Computed values

According to r2SCAN meta-GGA, Ba3Sc2MoO9 in P-3m1, no. 164 has a calculated least direct gap of 2.34 eV.

According to r2SCAN meta-GGA, BiPdSbO6 in P-31c, no. 163 (evaluated at temperature T = 300 K) has a cubic forces at classical thermal displacements percent of harmonic of 14, a four phonon percent of heat carrying phonons scattering of 7 and a tunnelling percent of conductivity of 5.

At the r2SCAN meta-GGA level, HfTi2O in Cmmm, no. 65 shows an electron phonon coupling lambda of 0.29, a three lowest branches share of lambda of 31 %, a superconducting temperature of 0.00 K, a superconducting temperature anisotropic of 0.10 K, a Sommerfeld coefficient with phonon enhancement of 5.9 mJ/(K² mol of formula units) and a states of both spins at Fermi level of 0.49 per eV per atom.

According to r2SCAN+rVV10, cesium hexachlororhenate in Fm-3m, no. 225 (remark: without LO-TO splitting) has a highest zone-center phonon frequency of 341 cm⁻¹.

At the HSE06+SOC level, electrons in SrP2 in P21/c shows a Seebeck coefficient at 900 K (doping 1e+18 per cm³) of -614 μV/K, a Seebeck coefficient at 900 K (doping 1e+19 per cm³) of -418 μV/K, a Seebeck coefficient at 900 K (doping 1e+20 per cm³) of -236 μV/K and a Seebeck coefficient at 900 K (doping 1e+21 per cm³) of -114 μV/K.

At the r2SCAN+U level, Bi2FePd3O8 in P-1, no. 2 (evaluated at temperature T = 600 K) (remark: metallic, and in good metals electrons carry most of the heat; the lattice part leaves out scattering by electrons, so may be too high) shows a lattice thermal conductivity (a) of 1.9 W/(m K), a lattice thermal conductivity (b) of 2.7 W/(m K) and a lattice thermal conductivity (c) of 2.4 W/(m K).

According to HSE06+SOC, electrons in Ba2Si3O8 in P21/c has a Seebeck coefficient at 600 K (doping 1e+18 per cm³) of -486 μV/K, a Seebeck coefficient at 600 K (doping 1e+19 per cm³) of -291 μV/K and a Seebeck coefficient at 600 K (doping 1e+20 per cm³) of -118 μV/K.

According to r2SCAN+SOC, electrons in Rb2HgO2 in I4/mmm has a highest power factor over relaxation time (300 K) of 18 ×10¹⁰ W/(m K² s), a highest power factor over relaxation time (600 K) of 43 ×10¹⁰ W/(m K² s) and a highest power factor over relaxation time (900 K) of 63 ×10¹⁰ W/(m K² s).